Relaxed structures from a DFT study of these cases:
- Al on Si's site with added H near the interface of SiO2 on Si(001)
- Al on Si's site near the interface of SiO2 on Si(001)

They can include metastable forms and reference structures, such as a clean host or a free molecule. Learned potentials proposed many of the starting structures, and made any amorphous part.

A periodic cell (AlH7O86Si165), relaxed in r2SCAN:
259
Lattice="12.1738 0 0 0 12.1738 0 -0.3008 0.1299 29.8115" pbc="T T T"
O 0.978 8.33 0.006
O 5.981 6.073 0.105
Si 9.37 11.251 0.118
O 3.818 1.392 0.215
Si 2.472 8.953 0.41
Si 2.268 0.927 0.544
O 10.428 10.089 0.481
Si 4.493 5.555 0.643
Si 11.739 7.679 0.636
Si 7.124 10.569 0.633
Si 5.296 1.926 0.702
Si 11.918 3.912 0.732
Si 7.469 6.621 0.674
Si 9.57 3.286 0.894
O 9.892 0.305 1.02
Si 2.331 10.986 1.684
Si 3.529 7.344 1.829
Si 6.122 0.084 1.926
Si 7.212 8.591 1.935
Si 10.918 9.433 1.926
Si 1.125 2.439 1.952
Si 8.425 4.971 2.035
Si 12.114 5.87 1.986
Si 4.831 3.74 2.075
Si 9.671 1.399 2.222
Si 4.181 11.566 3.148
Si 5.335 8.014 3.246
Si 0.524 10.421 3.167
Si 2.927 3.146 3.318
Si 1.775 6.644 3.264
Si 9.049 9.095 3.331
Si 7.813 0.694 3.436
Si 6.655 4.292 3.409
Si 10.259 5.559 3.388
Si 11.591 1.788 3.452
Si 1.133 8.553 4.546
Si 3.554 1.226 4.564
Si 6.002 6.183 4.646
Si 4.758 9.811 4.631
Si 10.885 3.684 4.696
Si 2.374 4.922 4.728
Si 8.449 10.964 4.668
Si -0.041 12.115 4.724
Si 7.216 2.492 4.786
Si 9.662 7.347 4.761
Si 1.787 0.615 6.019
Si 5.342 1.851 6.016
Si 4.211 5.534 6.044
Si 11.53 7.976 6.023
Si 2.938 9.162 5.976
Si 6.6 10.377 6.01
Si 10.267 11.558 6.045
Si 9.074 3.078 6.081
Si 0.529 4.31 6.05
Si 7.811 6.74 6.06
Si 6.002 0.042 7.369
Si 9.675 1.228 7.395
Si 1.148 2.458 7.372
Si 4.783 3.683 7.391
Si 8.438 4.908 7.417
Si -0.069 6.138 7.394
Si 3.574 7.359 7.382
Si 7.211 8.567 7.404
Si 10.886 9.761 7.42
Si 2.365 10.973 7.383
Si 7.831 0.649 8.74
Si 11.497 1.85 8.74
Si 2.959 3.083 8.748
Si 1.758 6.729 8.749
Si 4.187 11.607 8.728
Si 6.611 4.276 8.765
Si 10.278 5.524 8.755
Si 5.397 7.946 8.767
Si 9.043 9.154 8.768
Si 0.537 10.4 8.763
Si -0.066 0.058 10.128
Si 3.563 1.253 10.104
Si 7.239 2.465 10.13
Si 10.894 3.678 10.099
Si 2.351 4.898 10.119
Si 5.998 6.099 10.14
Si 9.637 7.317 10.127
Si 1.125 8.548 10.093
Si 4.823 9.809 10.08
Si 8.451 11.009 10.104
Si 2.977 9.209 11.378
Si 1.751 0.663 11.504
Si 5.392 1.85 11.457
Si 9.069 3.107 11.484
Si 0.545 4.256 11.475
Si 4.171 5.457 11.513
Si 7.829 6.681 11.521
Si 11.47 7.934 11.455
Si 6.63 10.409 11.467
Si 10.27 11.634 11.47
Si 3.782 7.456 12.691
Si 6.005 0.055 12.838
Si 9.691 1.303 12.843
Si -0.092 6.083 12.766
Si 7.253 8.572 12.796
Si 10.859 9.778 12.78
Si 2.345 10.962 12.793
Si 1.182 2.482 12.921
Si 4.801 3.627 12.883
Si 8.437 4.863 12.945
H 2.637 7.47 13.692
Si 9.033 9.218 14.143
Si 0.508 10.331 14.121
Si 4.162 11.534 14.146
Si 7.831 0.761 14.172
Si 10.343 5.519 14.204
Si 5.471 8.008 14.198
Si 11.498 1.899 14.254
Si 3.055 2.978 14.323
Si 6.575 4.221 14.299
Al 1.456 6.555 14.548
Si 8.368 11.081 15.446
Si 5.986 6.158 15.512
Si 9.739 7.425 15.474
Si -0.097 12.142 15.46
Si 3.607 1.076 15.635
Si 4.768 9.774 15.58
Si 10.946 3.724 15.665
Si 2.584 4.774 15.748
Si 0.975 8.634 15.692
Si 7.16 2.397 15.772
Si 7.955 6.597 16.668
Si 1.794 0.116 16.84
Si 6.444 10.927 16.798
Si 10.249 11.472 16.766
Si 8.908 3.561 16.91
Si 2.816 9.38 16.879
Si 5.544 1.05 17.021
Si 0.703 4.299 17.013
Si 11.195 8.54 16.991
Si 4.374 5.55 17.1
O 8.312 5.072 17.151
O 10.598 9.999 17.402
O 2.409 10.876 17.405
O 0.398 5.792 17.613
H 4.99 4.406 17.839
H 10 0.256 17.877
O 7.835 7.618 17.936
O 1.248 0.807 18.21
O 3.072 8.424 18.201
O 6.903 10.164 18.193
O 0.968 3.384 18.344
O 9.241 3.102 18.45
O 11.32 7.851 18.467
Si 4.155 7.31 18.693
Si 7.036 8.683 18.842
Si 11.717 6.346 18.869
O 10.388 5.455 19.022
O 5.539 8.101 19.011
Si 1.573 2.098 19.11
Si 4.606 1.358 19.223
O 3.19 2.197 19.264
Si 9.686 4.136 19.627
O 4.34 12.032 19.827
O 5.62 2.154 20.21
O 0.444 6.323 20.192
O 3.719 6.721 20.168
O 7.847 8.816 20.229
O 0.803 1.93 20.524
O 10.775 3.396 20.527
O 8.412 4.629 20.464
H 2.146 11.003 20.593
O 6.074 5.721 20.816
O 8.002 1.479 21.085
H 2.423 7.955 21.129
O 8.71 11.151 21.146
Si 3.472 11.39 21.065
O 10.591 0.86 21.174
Si 11.543 2.179 21.23
Si 4.711 6.355 21.418
Si 6.553 2.037 21.527
Si 7.275 4.925 21.547
Si 8.13 9.699 21.555
Si 9.102 0.445 21.67
Si 0.553 6.928 21.683
O 4.221 10.099 21.69
O 1.734 8.022 21.798
O 6.731 3.521 22.148
O 11.332 7.636 22.069
O 3.347 0.348 22.22
O 5.072 7.698 22.228
O 4.007 5.24 22.348
O 6.733 9.815 22.347
O 9.214 9.037 22.532
O 5.865 1.072 22.643
Si 5.242 9.26 22.608
O 0.784 5.656 22.657
O 11.775 2.642 22.762
O 7.782 5.848 22.78
Si 4.34 1.132 23.22
O 3.902 2.682 23.185
O 9.972 4.573 23.218
Si 10.407 8.233 23.236
O 9.008 0.546 23.285
Si 3.878 4.227 23.604
Si 10.996 3.512 23.882
Si 8.96 5.655 23.874
O 9.748 7.04 24.122
Si 1.078 5.299 24.197
O 11.305 9.147 24.235
O 4.979 9.433 24.206
O 2.457 4.491 24.315
O 11.286 0.239 24.472
Si 9.837 0.94 24.607
O 4.251 0.448 24.692
O 5.047 4.505 24.699
O 10.087 2.527 24.779
O -0.094 4.326 24.765
O 1.143 6.667 25.038
O 1.695 11.999 24.966
O 4.81 7.049 25.14
O 8.387 5.114 25.276
Si 5.436 8.505 25.458
O 7.064 8.49 25.605
Si 0.219 12.163 25.611
Si 11.185 9.381 25.843
Si 3.086 12.276 25.764
O 9.053 0.444 25.906
Si 4.948 5.619 25.872
O 9.59 9.432 26.095
O -0.241 10.755 26.309
Si 1.119 7.377 26.487
O 2.264 8.521 26.51
O 0.313 1.324 26.568
O 11.866 8.139 26.648
Si 8.076 9.262 26.618
O 2.911 1.396 26.735
O 3.31 11.005 26.732
Si 7.75 5.07 26.752
O 3.676 5.259 26.78
O 6.282 5.743 26.765
O 7.452 10.745 26.824
O 4.823 8.973 26.887
O 7.46 3.546 27.185
Si 8.27 12.09 27.192
Si 3.327 9.479 27.26
Si 1.558 1.931 27.459
O 1.752 3.551 27.62
O 1.381 6.209 27.601
O 7.261 1.028 27.77
Si 2.475 5.009 27.82
O 8.737 5.865 27.769
O 8.178 8.465 28.02
Si 7.284 2.513 28.407
O 9.324 11.729 28.365
Si 8.745 7.149 28.793
O 1.272 1.212 28.887
O 3.027 9.386 28.85
H -0.156 4.282 29.135
O 5.892 2.619 29.246
H 6.038 10.483 29.201
O 3.158 5.156 29.286
O 10.275 7.42 29.326
O 8.563 2.791 29.351

A periodic cell (AlH7O86Si165, charge +1, net moment 1 μB), relaxed in r2SCAN:
259
Lattice="12.1738 0 0 0 12.1738 0 -0.3008 0.1299 29.8115" pbc="T T T"
O 0.977 8.326 0.006
O 5.98 6.069 0.103
Si 9.375 11.249 0.105
O 3.819 1.393 0.217
Si 2.473 8.95 0.396
Si 2.268 0.931 0.529
O 10.427 10.082 0.474
Si 4.49 5.554 0.63
Si 11.738 7.674 0.625
Si 7.127 10.57 0.619
Si 5.3 1.926 0.69
Si 11.913 3.913 0.722
Si 7.47 6.62 0.662
Si 9.564 3.283 0.886
O 9.898 0.297 1.017
Si 2.331 10.986 1.683
Si 3.529 7.342 1.829
Si 6.123 0.08 1.919
Si 1.119 2.441 1.947
Si 7.21 8.592 1.925
Si 10.915 9.431 1.92
Si 8.422 4.968 2.029
Si 12.113 5.867 1.987
Si 4.828 3.739 2.071
Si 9.67 1.393 2.213
Si 4.182 11.563 3.139
Si 5.336 8.012 3.237
Si 0.524 10.416 3.159
Si 2.926 3.141 3.311
Si 1.775 6.642 3.257
Si 9.046 9.089 3.323
Si 7.812 0.688 3.428
Si 11.588 1.785 3.445
Si 6.652 4.287 3.405
Si 10.255 5.554 3.382
Si 1.135 8.552 4.547
Si 3.555 1.221 4.562
Si 5.998 6.18 4.642
Si 4.758 9.808 4.627
Si 10.883 3.679 4.694
Si 2.369 4.916 4.725
Si 8.449 10.96 4.664
Si -0.041 12.111 4.72
Si 7.213 2.483 4.783
Si 9.659 7.344 4.758
Si 1.786 0.61 6.015
Si 5.34 1.844 6.016
Si 0.526 4.306 6.046
Si 4.209 5.529 6.039
Si 11.528 7.972 6.017
Si 2.938 9.159 5.974
Si 6.598 10.375 6.005
Si 10.265 11.555 6.038
Si 9.072 3.071 6.073
Si 7.808 6.736 6.056
Si 5.995 0.034 7.372
Si 9.67 1.223 7.392
Si 1.147 2.454 7.369
Si 4.781 3.678 7.388
Si 8.435 4.901 7.407
Si -0.07 6.136 7.391
Si 3.573 7.354 7.38
Si 7.205 8.565 7.401
Si 10.886 9.759 7.415
Si 2.366 10.97 7.382
Si 7.826 0.646 8.736
Si 11.494 1.845 8.732
Si 2.959 3.083 8.744
Si 10.275 5.518 8.746
Si 1.758 6.722 8.748
Si 4.182 11.592 8.738
Si 6.614 4.27 8.756
Si 5.395 7.94 8.767
Si 9.038 9.153 8.759
Si 0.535 10.396 8.757
Si -0.067 0.054 10.12
Si 3.563 1.252 10.098
Si 7.237 2.463 10.127
Si 10.891 3.673 10.089
Si 2.368 4.899 10.122
Si 6 6.089 10.126
Si 9.627 7.312 10.114
Si 1.129 8.548 10.086
Si 4.803 9.788 10.097
Si 8.441 11.004 10.097
Si 11.465 7.925 11.432
Si 2.965 9.16 11.413
Si 1.748 0.668 11.494
Si 5.389 1.856 11.453
Si 9.073 3.11 11.48
Si 0.548 4.252 11.461
Si 4.186 5.502 11.516
Si 7.823 6.681 11.516
Si 6.618 10.402 11.463
Si 10.258 11.637 11.455
Si 10.822 9.762 12.747
Si 9.688 1.303 12.837
Si -0.097 6.082 12.75
Si 3.621 7.408 12.804
Si 7.218 8.561 12.793
Si 2.35 10.961 12.767
Si 5.997 12.228 12.827
Si 1.186 2.481 12.918
Si 4.799 3.644 12.864
Si 8.445 4.87 12.938
Al 1.855 6.446 14.131
Si 9.006 9.216 14.137
Si 0.476 10.358 14.058
Si 4.156 11.526 14.138
Si 7.821 0.766 14.159
Si 11.499 1.898 14.248
Si 10.361 5.521 14.214
Si 5.418 7.981 14.18
Si 3.068 2.973 14.32
Si 6.579 4.222 14.29
H 0.904 7.353 15.318
Si 8.355 11.088 15.431
Si 5.988 6.157 15.5
Si 9.74 7.433 15.464
Si -0.108 12.133 15.465
Si 3.616 1.069 15.626
Si 4.792 9.769 15.563
Si 10.951 3.724 15.664
Si 2.593 4.78 15.737
Si 7.157 2.398 15.763
Si 0.914 8.811 15.764
Si 7.955 6.598 16.667
Si 1.799 0.121 16.828
Si 6.445 10.934 16.802
Si 10.216 11.497 16.768
Si 8.909 3.558 16.906
Si 2.871 9.383 16.885
Si 5.546 1.054 17.022
Si 0.701 4.339 16.998
Si 11.115 8.574 17.045
O 8.316 5.074 17.134
Si 4.394 5.53 17.098
O 10.521 10.028 17.45
O 2.392 10.864 17.389
O 0.391 5.834 17.592
H 4.997 4.378 17.834
H 9.972 0.312 17.851
O 7.848 7.625 17.927
O 1.252 0.829 18.184
O 3.085 8.4 18.181
O 6.909 10.165 18.187
O 0.981 3.413 18.318
O 9.234 3.101 18.443
O 11.287 7.862 18.493
Si 4.173 7.289 18.692
Si 7.045 8.684 18.84
Si 11.711 6.351 18.868
O 10.391 5.447 18.998
O 5.548 8.097 18.993
Si 1.575 2.122 19.09
Si 4.602 1.364 19.223
O 3.192 2.215 19.243
Si 9.684 4.135 19.62
O 4.32 12.037 19.811
O 5.62 2.152 20.206
O 0.444 6.323 20.183
O 3.727 6.716 20.163
O 7.854 8.815 20.224
O 0.802 1.944 20.499
O 10.778 3.4 20.515
O 8.414 4.637 20.453
H 2.142 10.999 20.599
O 6.078 5.722 20.81
O 8.005 1.478 21.073
H 2.438 7.944 21.125
O 8.714 11.151 21.133
Si 3.469 11.392 21.063
O 10.594 0.863 21.156
Si 11.545 2.182 21.218
Si 4.717 6.353 21.421
Si 6.558 2.036 21.522
Si 7.28 4.927 21.543
Si 8.138 9.701 21.552
Si 9.107 0.446 21.658
Si 0.56 6.928 21.677
O 4.232 10.104 21.677
O 1.739 8.024 21.782
O 6.738 3.521 22.14
O 11.339 7.637 22.062
O 3.352 0.352 22.215
O 5.074 7.702 22.22
O 4.013 5.239 22.348
O 6.74 9.815 22.341
O 9.224 9.04 22.525
O 5.87 1.071 22.638
O 0.796 5.655 22.647
Si 5.247 9.264 22.601
O 11.78 2.641 22.749
O 7.788 5.85 22.773
Si 4.346 1.133 23.216
O 3.908 2.682 23.182
O 9.977 4.573 23.207
Si 10.415 8.234 23.23
O 9.014 0.546 23.272
Si 3.884 4.226 23.604
Si 11.001 3.511 23.871
Si 8.967 5.656 23.866
O 9.755 7.04 24.115
Si 1.082 5.298 24.189
O 11.312 9.147 24.23
O 4.981 9.435 24.199
O 2.463 4.493 24.314
O 11.288 0.236 24.464
Si 9.84 0.939 24.596
O 4.256 0.446 24.688
O 5.052 4.504 24.698
O 10.091 2.525 24.768
O -0.09 4.323 24.754
O 1.143 6.666 25.031
O 1.699 12 24.959
O 4.813 7.05 25.135
O 8.394 5.114 25.267
Si 5.439 8.506 25.45
O 7.067 8.49 25.597
Si 0.221 12.162 25.602
Si 11.189 9.383 25.836
Si 3.089 12.277 25.758
O 9.052 0.446 25.895
Si 4.954 5.62 25.867
O 9.593 9.433 26.088
O -0.237 10.756 26.305
Si 1.12 7.378 26.478
O 2.265 8.522 26.502
O 0.314 1.325 26.559
O 11.868 8.14 26.646
Si 8.079 9.261 26.609
O 2.913 1.398 26.729
Si 7.754 5.067 26.741
O 3.31 11.008 26.732
O 3.683 5.261 26.78
O 6.288 5.744 26.761
O 7.455 10.742 26.821
O 4.825 8.975 26.88
O 7.462 3.542 27.175
Si 3.329 9.48 27.248
Si 8.274 12.089 27.181
Si 1.558 1.934 27.445
O 1.75 3.553 27.613
O 1.383 6.212 27.595
O 7.262 1.022 27.767
Si 2.475 5.011 27.809
O 8.741 5.857 27.765
O 8.182 8.462 28.012
Si 7.285 2.509 28.394
O 9.33 11.73 28.356
Si 8.746 7.144 28.779
O 3.029 9.383 28.843
O 1.273 1.219 28.878
H -0.152 4.282 29.128
O 5.894 2.618 29.238
H 6.035 10.482 29.19
O 8.56 2.788 29.345
O 3.152 5.155 29.282
O 10.274 7.413 29.323

A periodic cell (AlH7O86Si165, charge +2), relaxed in r2SCAN:
259
Lattice="12.1738 0 0 0 12.1738 0 -0.3008 0.1299 29.8115" pbc="T T T"
O 0.976 8.325 0.011
O 5.977 6.069 0.106
Si 9.379 11.249 0.099
O 3.818 1.396 0.226
Si 2.473 8.95 0.385
Si 2.266 0.937 0.521
O 10.425 10.074 0.472
Si 4.486 5.555 0.62
Si 11.735 7.672 0.618
Si 7.129 10.573 0.61
Si 5.302 1.93 0.683
Si 11.908 3.915 0.715
Si 7.469 6.621 0.654
Si 9.558 3.282 0.881
O 9.907 0.288 1.022
Si 2.331 10.988 1.688
Si 3.529 7.344 1.832
Si 6.125 0.079 1.917
Si 1.113 2.446 1.948
Si 7.209 8.595 1.921
Si 10.911 9.431 1.919
Si 8.419 4.968 2.026
Si 12.111 5.866 1.993
Si 4.825 3.742 2.073
Si 9.669 1.39 2.209
Si 4.184 11.565 3.136
Si 5.337 8.014 3.234
Si 0.523 10.413 3.154
Si 2.925 3.14 3.307
Si 1.774 6.644 3.255
Si 9.044 9.088 3.32
Si 7.811 0.686 3.426
Si 11.584 1.787 3.445
Si 6.651 4.288 3.403
Si 10.25 5.553 3.381
Si 3.557 1.221 4.565
Si 5.996 6.18 4.644
Si 1.136 8.554 4.551
Si 4.759 9.809 4.628
Si 10.88 3.679 4.698
Si 2.365 4.914 4.727
Si 8.45 10.96 4.666
Si -0.042 12.111 4.718
Si 7.213 2.481 4.783
Si 9.656 7.344 4.759
Si 1.785 0.609 6.013
Si 5.34 1.846 6.017
Si 0.524 4.307 6.048
Si 4.207 5.528 6.037
Si 11.526 7.973 6.015
Si 2.94 9.162 5.974
Si 6.598 10.377 6.004
Si 10.265 11.557 6.038
Si 9.069 3.071 6.075
Si 7.806 6.736 6.056
Si 5.996 0.036 7.374
Si 9.669 1.224 7.395
Si 1.145 2.452 7.37
Si 4.779 3.677 7.39
Si 8.432 4.902 7.409
Si -0.072 6.138 7.392
Si 3.572 7.354 7.38
Si 7.205 8.567 7.402
Si 10.886 9.761 7.415
Si 2.368 10.972 7.384
Si 7.824 0.647 8.737
Si 11.494 1.847 8.734
Si 2.959 3.08 8.744
Si 10.274 5.519 8.746
Si 1.758 6.722 8.746
Si 4.18 11.595 8.738
Si 6.614 4.269 8.757
Si 5.394 7.939 8.767
Si 9.036 9.157 8.758
Si 0.534 10.399 8.756
Si -0.066 0.055 10.122
Si 3.563 1.253 10.102
Si 7.236 2.464 10.129
Si 10.89 3.674 10.09
Si 2.366 4.897 10.119
Si 6 6.09 10.126
Si 9.624 7.315 10.11
Si 1.13 8.55 10.081
Si 4.803 9.79 10.095
Si 8.441 11.006 10.098
Si 11.463 7.929 11.429
Si 2.96 9.163 11.413
Si 1.747 0.668 11.495
Si 5.39 1.856 11.455
Si 9.075 3.109 11.48
Si 0.551 4.251 11.462
Si 4.186 5.496 11.516
Si 7.823 6.682 11.518
Si 6.614 10.405 11.464
Si 10.256 11.641 11.456
Si -0.095 6.087 12.74
Si 10.821 9.765 12.744
Si 5.998 0.056 12.83
Si 9.689 1.304 12.84
Si 3.625 7.407 12.792
Si 7.212 8.562 12.789
Si 2.349 10.963 12.771
Si 1.188 2.481 12.92
Si 4.8 3.642 12.866
Si 8.448 4.871 12.935
Al 1.857 6.444 14.136
Si 9 9.22 14.138
Si 0.47 10.36 14.063
Si 4.155 11.527 14.14
Si 7.822 0.767 14.16
Si 11.501 1.9 14.249
Si 10.37 5.524 14.219
Si 5.412 7.98 14.188
Si 3.072 2.97 14.325
Si 6.586 4.221 14.293
H 0.891 7.351 15.307
Si 8.354 11.089 15.432
Si 5.986 6.153 15.498
Si 9.74 7.437 15.456
Si -0.11 12.137 15.468
Si 3.619 1.067 15.632
Si 4.791 9.772 15.564
Si 10.955 3.726 15.665
Si 2.6 4.782 15.736
Si 7.156 2.396 15.766
Si 0.911 8.807 15.76
Si 7.956 6.6 16.672
Si 1.797 0.121 16.832
Si 6.445 10.938 16.808
Si 10.214 11.502 16.773
Si 8.911 3.558 16.91
Si 2.869 9.379 16.89
Si 5.547 1.055 17.031
Si 0.705 4.344 17.005
O 8.318 5.075 17.125
Si 4.399 5.528 17.107
Si 11.111 8.575 17.053
O 10.524 10.031 17.448
O 2.382 10.858 17.384
O 0.394 5.839 17.59
H 5.003 4.369 17.831
H 9.967 0.315 17.855
O 7.851 7.63 17.924
O 1.252 0.83 18.186
O 3.085 8.392 18.178
O 6.912 10.167 18.188
O 0.986 3.413 18.317
O 9.235 3.1 18.443
O 11.281 7.859 18.494
Si 4.175 7.288 18.7
Si 7.047 8.687 18.845
Si 11.712 6.349 18.873
O 10.395 5.44 18.99
O 5.55 8.098 18.986
Si 1.577 2.122 19.095
Si 4.601 1.363 19.233
O 3.194 2.216 19.24
Si 9.687 4.134 19.625
O 4.315 12.033 19.808
O 5.621 2.151 20.21
O 0.447 6.326 20.183
O 3.729 6.716 20.167
O 7.857 8.815 20.225
O 8.415 4.64 20.449
O 0.804 1.945 20.501
O 10.782 3.398 20.514
H 2.14 10.996 20.602
O 6.078 5.72 20.809
O 8.007 1.478 21.068
H 2.439 7.953 21.137
O 8.716 11.151 21.13
Si 3.468 11.388 21.066
O 10.596 0.862 21.154
Si 11.547 2.18 21.222
Si 4.72 6.35 21.426
Si 6.563 2.035 21.526
Si 7.282 4.928 21.542
Si 8.141 9.702 21.555
Si 9.108 0.445 21.656
Si 0.561 6.928 21.681
O 4.233 10.099 21.675
O 1.736 8.027 21.79
O 6.743 3.521 22.14
O 11.337 7.631 22.062
O 3.357 0.351 22.214
O 5.078 7.701 22.221
O 6.741 9.816 22.34
O 4.014 5.238 22.352
O 9.226 9.041 22.527
O 5.874 1.07 22.64
O 0.799 5.651 22.646
Si 5.249 9.263 22.602
O 11.78 2.64 22.751
O 7.79 5.853 22.77
Si 4.35 1.132 23.218
O 3.91 2.68 23.182
O 9.979 4.574 23.206
Si 10.416 8.233 23.231
O 9.013 0.548 23.27
Si 3.884 4.223 23.607
Si 11 3.511 23.872
Si 8.969 5.657 23.863
O 9.755 7.041 24.117
Si 1.084 5.295 24.188
O 11.315 9.145 24.229
O 4.983 9.435 24.199
O 2.464 4.49 24.319
O 11.285 0.235 24.463
Si 9.839 0.94 24.593
O 4.258 0.446 24.689
O 5.053 4.5 24.701
O 10.09 2.526 24.769
O -0.089 4.323 24.756
O 1.144 6.665 25.029
O 1.699 12.002 24.958
O 4.815 7.048 25.137
O 8.393 5.113 25.264
Si 5.441 8.505 25.449
O 7.068 8.487 25.597
Si 0.22 12.161 25.598
Si 11.191 9.383 25.834
Si 3.089 12.278 25.756
O 9.047 0.448 25.892
Si 4.955 5.619 25.867
O 9.596 9.435 26.088
O -0.235 10.756 26.305
Si 1.119 7.378 26.474
O 2.265 8.522 26.502
O 0.311 1.324 26.557
O 11.868 8.141 26.647
Si 8.082 9.259 26.604
O 2.913 1.399 26.729
Si 7.754 5.063 26.734
O 3.308 11.011 26.734
O 3.686 5.262 26.785
O 6.289 5.739 26.766
O 7.456 10.739 26.827
O 4.827 8.976 26.88
O 7.465 3.536 27.169
Si 3.33 9.481 27.241
Si 8.274 12.087 27.177
Si 1.555 1.936 27.436
O 1.746 3.555 27.613
O 1.382 6.215 27.597
O 7.26 1.015 27.773
Si 2.472 5.012 27.803
O 8.742 5.847 27.765
O 8.186 8.46 28.01
Si 7.285 2.506 28.386
O 9.334 11.734 28.353
Si 8.746 7.139 28.769
O 3.029 9.384 28.841
O 1.271 1.227 28.877
H -0.15 4.285 29.124
O 5.893 2.621 29.235
H 6.031 10.484 29.186
O 8.556 2.784 29.345
O 3.145 5.154 29.283
O 10.273 7.404 29.324
